Compound & Symmetry & Method & Result \\
\hline
LuVO$_{3}$ & Pnma & r²SCAN+U & V quadrupolar coupling constant C$_{Q}$ (absolute value) 8.29 MHz; highest zero-field quadrupole resonance frequency of the V nuclei 1.74 MHz \\
defect stannite zinc indium selenide & I$\bar{4}$2m & r²SCAN+rVV10 & In quadrupolar coupling constant C$_{Q}$ (absolute value) 21.7 MHz; highest zero-field quadrupole resonance frequency of the In nuclei 3.62 MHz; Se-site V$_{zz}$ -17.5 ×10²¹ V/m²; asymmetry parameter η of the Se EFG tensor 0.37 \\